Relaxed structures from a DFT study of Zn on Si's site at the 90° Shockley partial in Si (Fd-3m)

They can include metastable forms and reference structures, such as a clean host or a free molecule. Learned potentials proposed many of the starting structures, and made any amorphous part.

The defect in the dipole's cell (Si575Zn, charge -1, net moment 1 μB), relaxed in r2SCAN:
576
Lattice="18.8602 -18.9094 0.0129 21.0645 18.9094 -0.0214 0 0 15.3992" pbc="T T T"
Si 19.651 -16.151 0.016
Si 21.836 -15.349 0.018
Si 15.066 -13 0.029
Si 21.74 -12.992 0.014
Si 17.287 -12.206 0.019
Si 23.924 -12.163 0.013
Si 10.541 -9.855 0.01
Si 17.263 -9.839 0.016
Si 23.9 -9.821 0.009
Si 19.487 -9.054 0.012
Si 19.52 -6.693 0.013
Si 26.128 -6.7 0.001
Si 8.259 -5.883 0.011
Si 15.07 -5.896 0.007
Si 21.746 -5.904 0.009
Si 28.34 -5.932 0.023
Si 28.386 -3.588 0.033
Si 15.168 -3.531 0.005
Si 21.851 -3.545 0.009
Si 3.682 -2.76 0.021
Si 17.442 -2.757 0.006
Si 24.084 -2.756 0.001
Si 17.738 -0.408 0.014
Si 1.087 0.394 0.029
Si 19.976 0.396 -0.004
Si 20.257 2.746 0.007
Si 7.343 2.789 0.002
Si 13.745 2.893 0.018
Si 22.506 3.54 0.007
Si 36.248 3.541 -0.009
Si 15.954 3.604 0.008
Si 29.373 5.816 0.033
Si 16.016 5.939 0.01
Si 22.618 5.899 0.005
Si 18.227 6.709 0.004
Si 24.863 6.673 0.009
Si 31.615 6.664 0.028
Si 24.894 9.041 0.005
Si 11.644 9.061 -0.009
Si 18.248 9.056 0.005
Si 13.85 9.825 0.026
Si 20.458 9.845 -0.001
Si 27.13 9.824 0.017
Si 20.424 12.2 -0.004
Si 27.104 12.2 0.003
Si 16.021 12.941 -0.011
Si 22.633 12.991 -0.004
Si 22.539 15.35 -0.007
Si 18.113 16.118 -0.011
Si 3.352 -0.401 0.081
Si 7.631 0.426 0.072
Si 34.083 2.67 0.059
Si 29.306 3.413 0.077
Si 13.827 12.157 0.059
Si 30.598 -2.846 0.16
Si 13.349 0.611 0.264
Si 31.131 -0.601 0.678
Si 11.136 0.615 1.256
Si 33.348 -0.599 1.657
Si 11.72 -3.426 1.808
Si 10.58 2.866 1.761
Si 16.343 -16.15 1.937
Si 18.537 -15.349 1.943
Si 18.423 -12.991 1.939
Si 25.026 -12.96 1.923
Si 13.869 -12.239 1.939
Si 20.63 -12.201 1.937
Si 13.905 -9.857 1.932
Si 20.597 -9.845 1.934
Si 27.188 -9.82 1.908
Si 16.137 -9.053 1.941
Si 29.406 -9.096 1.927
Si 9.431 -9.037 1.945
Si 22.804 -9.047 1.935
Si 29.401 -6.777 1.933
Si 16.172 -6.681 1.943
Si 22.831 -6.698 1.933
Si 9.433 -6.636 1.932
Si 18.417 -5.904 1.939
Si 25.044 -5.918 1.926
Si 11.687 -5.825 1.871
Si 25.129 -3.57 1.928
Si 18.52 -3.542 1.942
Si 33.748 -2.89 1.926
Si 20.77 -2.751 1.932
Si 14.057 -2.702 1.91
Si 27.587 -0.454 1.886
Si 21.046 -0.4 1.915
Si 23.316 0.388 1.865
Si 37.718 0.396 1.913
Si 23.616 2.738 1.921
Si 4.081 2.759 1.934
Si 16.966 2.754 1.938
Zn 32.636 3.386 1.9
Si 19.192 3.545 1.935
Si 25.906 3.485 1.918
Si 6.231 3.607 1.906
Si 12.713 3.729 1.923
Si 32.717 5.796 1.931
Si 19.298 5.9 1.93
Si 25.989 5.863 1.924
Si 12.736 6.036 1.932
Si 14.951 6.738 1.936
Si 21.522 6.694 1.93
Si 8.343 6.767 1.863
Si 28.269 9.024 1.94
Si 14.954 9.065 1.946
Si 21.557 9.054 1.928
Si 17.154 9.847 1.93
Si 23.782 9.842 1.928
Si 17.118 12.189 1.928
Si 23.757 12.207 1.925
Si 19.313 12.98 1.923
Si 25.98 13.005 1.928
Si 19.218 15.327 1.915
Si 21.401 16.139 1.916
Si 21.087 18.498 1.926
Si 31.593 -6.009 2.021
Si 4.835 -3.538 1.95
Si 27.34 -2.802 1.957
Si 7.058 -2.707 1.958
Si 14.53 -0.374 2.011
Si 4.482 0.412 2.001
Si 16.747 0.4 1.962
Si 30.355 2.608 2.046
Si 28.252 6.624 1.963
Si 31.575 -3.685 2.09
Si 6.794 -0.341 2.108
Si 29.757 0.336 2.314
Si 11.235 -0.343 3.464
Si 34.282 0.332 3.672
Si 9.471 3.683 3.696
Si 15.06 -13.011 3.845
Si 26.09 -9.071 3.84
Si 12.774 -9.031 3.846
Si 12.793 -6.633 3.827
Si 24.072 -2.762 3.85
Si 10.659 -2.65 3.756
Si 24.289 -0.408 3.828
Si 36.577 -0.432 3.784
Si 1.108 0.402 3.846
Si 26.502 0.367 3.778
Si 34.046 2.68 3.791
Si 13.686 2.782 3.829
Si 22.52 3.537 3.848
Si 36.23 3.528 3.836
Si 22.629 5.901 3.85
Si 9.452 6.007 3.765
Si 24.877 6.679 3.846
Si 31.609 6.661 3.833
Si 24.912 9.056 3.848
Si 27.147 12.249 3.849
Si 22.622 12.982 3.848
Si 22.521 15.338 3.842
Si 18.115 16.135 3.836
Si 19.658 -16.148 3.869
Si 21.84 -15.344 3.871
Si 21.736 -12.993 3.863
Si 17.283 -12.217 3.86
Si 23.928 -12.196 3.858
Si 10.538 -9.858 3.876
Si 17.263 -9.851 3.858
Si 23.891 -9.853 3.856
Si 19.487 -9.063 3.859
Si 19.521 -6.702 3.858
Si 26.093 -6.745 3.851
Si 28.307 -6.042 3.855
Si 15.054 -5.87 3.865
Si 21.744 -5.907 3.857
Si 8.322 -5.803 3.867
Si 28.328 -3.736 3.863
Si 21.847 -3.552 3.854
Si 34.818 -3.61 3.876
Si 15.128 -3.494 3.872
Si 8.31 -3.389 3.857
Si 3.657 -2.769 3.866
Si 17.421 -2.744 3.868
Si 3.338 -0.408 3.871
Si 17.723 -0.394 3.923
Si 13.431 0.424 3.902
Si 19.994 0.395 3.874
Si 20.27 2.747 3.857
Si 26.961 2.7 3.893
Si 7.298 2.892 3.858
Si 15.902 3.553 3.859
Si 29.364 5.811 3.912
Si 15.993 5.905 3.86
Si 18.209 6.687 3.854
Si 11.644 6.773 3.853
Si 18.238 9.037 3.851
Si 11.639 9.093 3.859
Si 13.857 9.817 3.878
Si 20.447 9.834 3.854
Si 27.152 9.856 3.857
Si 13.842 12.139 3.909
Si 20.415 12.189 3.85
Si 16.02 12.957 3.862
Si 30.462 -2.871 4.025
Si 29.283 3.406 3.96
Si 7.705 0.601 4.125
Si 29.899 -0.621 4.519
Si 9.909 0.606 5.125
Si 27.69 -0.618 5.522
Si 10.448 2.85 5.628
Si 11.71 -3.436 5.741
Si 33.415 -0.426 5.703
Si 37.703 0.394 5.702
Si 32.86 3.505 5.729
Si 8.358 6.747 5.715
Si 21.106 18.508 5.743
Si 16.322 -16.155 5.785
Si 18.524 -15.357 5.796
Si 18.414 -12.998 5.788
Si 25.025 -12.945 5.797
Si 13.939 -12.213 5.776
Si 20.623 -12.209 5.789
Si 20.589 -9.854 5.787
Si 13.913 -9.836 5.768
Si 27.196 -9.829 5.76
Si 16.149 -9.052 5.781
Si 22.796 -9.062 5.781
Si 29.401 -9.065 5.795
Si 9.426 -9.036 5.797
Si 16.18 -6.684 5.779
Si 22.817 -6.716 5.783
Si 29.398 -6.744 5.802
Si 9.431 -6.64 5.793
Si 31.602 -6.002 5.843
Si 18.424 -5.908 5.782
Si 25.027 -5.946 5.776
Si 11.681 -5.832 5.766
Si 4.819 -3.554 5.782
Si 25.088 -3.611 5.779
Si 18.531 -3.55 5.781
Si 27.297 -2.9 5.769
Si 20.78 -2.754 5.781
Si 33.701 -2.79 5.779
Si 7.028 -2.71 5.773
Si 14.018 -2.696 5.82
Si 21.06 -0.404 5.794
Si 4.321 0.406 5.823
Si 16.589 0.406 5.847
Si 23.297 0.4 5.776
Si 16.954 2.748 5.786
Si 4.084 2.771 5.784
Si 23.586 2.75 5.789
Si 19.188 3.538 5.779
Si 25.854 3.524 5.79
Si 6.24 3.629 5.802
Si 12.66 3.584 5.755
Si 12.704 5.929 5.763
Si 19.296 5.897 5.779
Si 25.973 5.89 5.783
Si 32.778 5.881 5.752
Si 14.916 6.696 5.785
Si 21.524 6.685 5.776
Si 28.233 6.658 5.804
Si 14.937 9.035 5.8
Si 21.556 9.045 5.776
Si 28.259 9.045 5.79
Si 17.145 9.817 5.777
Si 23.782 9.83 5.775
Si 17.12 12.158 5.772
Si 23.752 12.196 5.77
Si 19.307 12.984 5.773
Si 25.973 12.99 5.773
Si 19.217 15.34 5.767
Si 21.405 16.144 5.767
Si 31.578 -3.679 5.895
Si 6.529 -0.375 5.885
Si 14.266 -0.335 5.948
Si 30.628 2.682 5.861
Si 31.226 0.374 6.16
Si 9.815 -0.374 7.311
Si 26.777 0.329 7.539
Si 10.409 -2.682 7.598
Si 24.453 -0.412 7.641
Si 34.516 0.375 7.594
Si 9.469 3.676 7.588
Si 9.444 5.998 7.642
Si 19.65 -16.15 7.722
Si 21.837 -15.348 7.722
Si 15.069 -12.997 7.71
Si 21.74 -12.991 7.714
Si 17.292 -12.205 7.716
Si 23.925 -12.162 7.713
Si 10.549 -9.87 7.716
Si 17.261 -9.84 7.712
Si 23.901 -9.82 7.709
Si 12.785 -9.058 7.697
Si 19.487 -9.055 7.712
Si 26.108 -9.038 7.686
Si 12.814 -6.671 7.676
Si 19.519 -6.694 7.712
Si 26.129 -6.699 7.701
Si 8.258 -5.881 7.716
Si 15.069 -5.9 7.706
Si 21.747 -5.904 7.709
Si 28.341 -5.931 7.723
Si 28.386 -3.586 7.73
Si 34.805 -3.63 7.681
Si 8.184 -3.509 7.703
Si 15.167 -3.533 7.706
Si 21.853 -3.544 7.71
Si 3.681 -2.759 7.721
Si 17.441 -2.759 7.706
Si 24.088 -2.754 7.701
Si 17.737 -0.409 7.715
Si 36.725 -0.409 7.659
Si 1.086 0.395 7.73
Si 19.975 0.396 7.697
Si 20.254 2.746 7.711
Si 27.026 2.692 7.666
Si 34.012 2.709 7.689
Si 7.345 2.79 7.701
Si 13.744 2.894 7.717
Si 29.341 3.428 7.738
Si 22.502 3.541 7.713
Si 36.224 3.547 7.694
Si 15.952 3.605 7.708
Si 29.364 5.825 7.719
Si 16.016 5.94 7.71
Si 22.618 5.899 7.707
Si 31.614 6.634 7.692
Si 11.648 6.74 7.683
Si 18.226 6.71 7.704
Si 24.864 6.675 7.71
Si 24.893 9.042 7.706
Si 11.645 9.063 7.691
Si 18.248 9.056 7.705
Si 13.85 9.827 7.726
Si 20.457 9.847 7.7
Si 27.13 9.824 7.716
Si 20.422 12.202 7.698
Si 27.104 12.2 7.704
Si 16.02 12.944 7.688
Si 22.631 12.993 7.696
Si 22.537 15.352 7.694
Si 18.103 16.135 7.687
Si 3.351 -0.4 7.782
Si 7.632 0.427 7.772
Si 13.827 12.16 7.758
Si 30.599 -2.851 7.856
Si 13.349 0.612 7.964
Si 31.137 -0.604 8.351
Si 11.136 0.616 8.956
Si 33.341 -0.599 9.359
Si 11.719 -3.428 9.507
Si 10.58 2.867 9.46
Si 16.319 -16.147 9.64
Si 18.524 -15.347 9.642
Si 18.422 -12.99 9.639
Si 25.027 -12.959 9.623
Si 13.898 -12.261 9.639
Si 20.63 -12.2 9.637
Si 13.892 -9.867 9.631
Si 20.598 -9.843 9.634
Si 27.189 -9.819 9.607
Si 16.132 -9.067 9.64
Si 29.407 -9.094 9.626
Si 9.435 -9.05 9.646
Si 22.806 -9.043 9.635
Si 29.403 -6.775 9.633
Si 16.166 -6.69 9.642
Si 22.836 -6.693 9.633
Si 9.435 -6.642 9.633
Si 18.413 -5.91 9.638
Si 25.051 -5.91 9.626
Si 11.687 -5.828 9.571
Si 25.142 -3.558 9.628
Si 4.835 -3.537 9.65
Si 18.518 -3.546 9.641
Si 33.748 -2.891 9.626
Si 20.769 -2.754 9.631
Si 14.056 -2.704 9.609
Si 21.046 -0.402 9.615
Si 27.614 -0.428 9.585
Si 23.318 0.387 9.565
Si 37.708 0.402 9.613
Si 23.622 2.737 9.62
Si 4.086 2.761 9.633
Si 16.962 2.754 9.638
Si 32.733 3.383 9.628
Si 19.187 3.545 9.635
Si 25.92 3.485 9.618
Si 6.235 3.608 9.605
Si 12.713 3.73 9.622
Si 32.719 5.798 9.624
Si 19.297 5.901 9.63
Si 25.992 5.863 9.623
Si 12.736 6.037 9.631
Si 14.951 6.739 9.635
Si 21.522 6.695 9.63
Si 8.345 6.768 9.562
Si 28.269 9.023 9.64
Si 14.954 9.067 9.646
Si 21.556 9.054 9.628
Si 17.153 9.848 9.629
Si 23.781 9.843 9.628
Si 17.117 12.191 9.626
Si 23.756 12.208 9.625
Si 19.309 12.989 9.622
Si 25.98 13.005 9.628
Si 19.209 15.34 9.614
Si 21.395 16.142 9.616
Si 21.081 18.502 9.625
Si 31.594 -6.007 9.721
Si 27.359 -2.785 9.658
Si 7.057 -2.704 9.658
Si 14.528 -0.375 9.71
Si 4.483 0.413 9.701
Si 16.745 0.4 9.662
Si 30.383 2.647 9.733
Si 28.256 6.622 9.663
Si 31.574 -3.681 9.791
Si 6.794 -0.339 9.807
Si 29.813 0.338 10.023
Si 11.234 -0.343 11.163
Si 34.252 0.338 11.384
Si 9.472 3.683 11.396
Si 26.091 -9.069 11.539
Si 12.792 -6.637 11.527
Si 24.076 -2.76 11.549
Si 10.659 -2.65 11.454
Si 24.296 -0.406 11.525
Si 36.566 -0.416 11.486
Si 1.107 0.403 11.544
Si 26.515 0.369 11.478
Si 33.982 2.704 11.544
Si 13.685 2.781 11.528
Si 22.518 3.537 11.542
Si 36.21 3.528 11.542
Si 22.63 5.901 11.548
Si 9.452 6.008 11.464
Si 24.879 6.679 11.546
Si 24.911 9.056 11.546
Si 20.414 12.191 11.546
Si 27.147 12.248 11.548
Si 22.621 12.983 11.547
Si 22.519 15.339 11.54
Si 18.107 16.146 11.539
Si 19.659 -16.147 11.562
Si 21.842 -15.342 11.566
Si 15.062 -13.014 11.564
Si 21.736 -12.992 11.562
Si 17.287 -12.218 11.563
Si 23.928 -12.194 11.558
Si 10.548 -9.879 11.57
Si 17.262 -9.852 11.561
Si 23.892 -9.851 11.556
Si 19.487 -9.063 11.559
Si 12.777 -9.038 11.551
Si 19.521 -6.703 11.558
Si 26.095 -6.742 11.55
Si 28.31 -6.039 11.555
Si 15.053 -5.874 11.565
Si 21.746 -5.907 11.556
Si 8.322 -5.802 11.563
Si 28.332 -3.731 11.565
Si 21.85 -3.551 11.553
Si 34.815 -3.61 11.578
Si 15.127 -3.496 11.571
Si 8.31 -3.388 11.553
Si 3.656 -2.769 11.564
Si 17.42 -2.745 11.567
Si 3.337 -0.408 11.569
Si 17.721 -0.395 11.622
Si 13.43 0.424 11.602
Si 19.992 0.394 11.572
Si 20.268 2.746 11.553
Si 26.989 2.697 11.582
Si 7.3 2.892 11.557
Si 15.9 3.553 11.559
Si 29.359 5.816 11.623
Si 15.993 5.905 11.56
Si 31.614 6.622 11.57
Si 18.208 6.688 11.553
Si 11.644 6.773 11.552
Si 18.237 9.038 11.55
Si 11.64 9.093 11.559
Si 13.857 9.818 11.578
Si 20.446 9.835 11.552
Si 27.152 9.854 11.557
Si 13.841 12.14 11.61
Si 16.02 12.957 11.561
Si 30.465 -2.867 11.729
Si 29.334 3.417 11.695
Si 7.706 0.602 11.824
Si 29.912 -0.613 12.238
Si 9.909 0.606 12.825
Si 27.693 -0.615 13.227
Si 10.447 2.85 13.328
Si 11.71 -3.436 13.439
Si 33.415 -0.437 13.419
Si 37.704 0.393 13.405
Si 8.358 6.747 13.414
Si 21.107 18.507 13.441
Si 16.327 -16.155 13.482
Si 18.527 -15.357 13.484
Si 18.414 -12.998 13.492
Si 25.025 -12.945 13.496
Si 13.94 -12.213 13.493
Si 20.623 -12.209 13.489
Si 20.589 -9.853 13.487
Si 13.914 -9.836 13.476
Si 27.195 -9.83 13.46
Si 16.149 -9.052 13.484
Si 22.796 -9.061 13.48
Si 29.4 -9.066 13.494
Si 9.427 -9.039 13.488
Si 16.18 -6.684 13.48
Si 22.818 -6.715 13.482
Si 29.397 -6.745 13.503
Si 9.431 -6.642 13.483
Si 31.601 -6.002 13.544
Si 18.424 -5.908 13.482
Si 25.028 -5.944 13.476
Si 11.681 -5.833 13.464
Si 4.819 -3.555 13.48
Si 25.09 -3.609 13.479
Si 18.531 -3.549 13.48
Si 27.3 -2.898 13.47
Si 20.78 -2.754 13.479
Si 33.701 -2.797 13.483
Si 7.028 -2.71 13.471
Si 14.018 -2.696 13.519
Si 21.061 -0.404 13.49
Si 4.321 0.406 13.521
Si 16.588 0.406 13.546
Si 23.298 0.4 13.471
Si 16.953 2.748 13.485
Si 4.084 2.771 13.481
Si 23.59 2.75 13.476
Si 19.188 3.538 13.477
Si 25.86 3.522 13.478
Si 32.874 3.499 13.541
Si 6.24 3.629 13.5
Si 12.659 3.583 13.455
Si 12.704 5.928 13.463
Si 19.295 5.897 13.477
Si 25.975 5.889 13.482
Si 32.783 5.875 13.505
Si 14.916 6.696 13.485
Si 21.524 6.685 13.474
Si 28.235 6.655 13.522
Si 14.937 9.035 13.5
Si 21.556 9.045 13.473
Si 28.26 9.043 13.489
Si 17.145 9.816 13.476
Si 23.782 9.83 13.473
Si 17.12 12.158 13.472
Si 23.752 12.195 13.468
Si 19.307 12.982 13.469
Si 25.973 12.99 13.471
Si 19.219 15.337 13.462
Si 21.405 16.143 13.466
Si 31.576 -3.68 13.602
Si 6.528 -0.375 13.583
Si 14.266 -0.335 13.647
Si 30.637 2.684 13.622
Si 31.233 0.373 13.889
Si 9.815 -0.375 15.01
Si 26.766 0.329 15.242
Si 10.409 -2.683 15.297
Si 24.448 -0.413 15.339
Si 34.549 0.359 15.29
Si 9.467 3.675 15.288
Si 9.443 5.997 15.341
Si 12.783 -9.052 15.402
Si 26.107 -9.04 15.385
Si 12.815 -6.669 15.375
Si 34.809 -3.635 15.384
Si 8.185 -3.511 15.399
Si 36.741 -0.435 15.362
Si 27.007 2.694 15.36
Si 11.647 6.739 15.383
